Calculated properties

| Crystal | Functional | Remark | Rate per path of exchange with a surface atom (25 °C) [s⁻¹] | Rate per path of exchange with a surface atom (100 °C) [s⁻¹] | Rate per path of exchange with a surface atom (250 °C) [s⁻¹] | Rate per path of exchange with a surface atom (400 °C) [s⁻¹] |
|---|---|---|---|---|---|---|
| single W adatom on Cu(111) with 0.25 ML Ga substituted into the top layer | transition-state theory on PBEsol with r2SCAN+rVV10's prefactor | not checked against measurements; functionals disagree on its spin; the added element's arrangement is assumed; the prefactor is assumed, and may be tenfold off | 160 | 16000 | 2.8e+06 | 5.1e+07 |
| a single Co adatom on Mo(110) with Cr in a quarter of its top layer | transition-state theory on PBEsol | not checked against measurements; the program warned about an electronic state; functionals disagree on its spin; the added element's arrangement is assumed; the prefactor is assumed, and may be tenfold off | 5.1e-07 | 0.0029 | 53 | 12000 |
| one ruthenium adatom on a 1×1 commensurate cobalt overlayer two atomic layers thick on Rh(111) | transition-state theory on PBEsol | not checked against measurements; it's partly embedded in the top layer; functionals disagree on its spin; the added element's arrangement is assumed; the prefactor is assumed, and may be tenfold off | 2e+06 | 3.6e+07 | 1e+09 | 6.3e+09 |